Calculated properties

[DFT (LDA)] LiBaGaP2 in C2/m (remark: doubtful: it includes the strain energy of another functional's geometry): formation energy = -0.81 eV/atom